We ran DD-RSH-CAM on a rhenium-for-bismuth substitution in BiSbTe3 in P2/m, no. 10 (ordered phase of the alloy) and found that its nearest-neighbour Re–Te distance, charge state +1 is 2.74 Å, its Δr(Re) from the lattice site, q = +1 is 0.30 Å, its nearest-neighbour Re–Te distance, charge state 0 is 2.70 Å and its Δr(Re) from the lattice site, q = 0 is 0.27 Å.